At the hybrid DFT (HSE06) level, Al2MgSeSTe2 in P1, triclinic shows a calculated Eg of 2.7 eV.

According to r2SCAN+SOC, GaHf2C in P6_3/mmc, hexagonal has a volume of 16 Å³ per atom.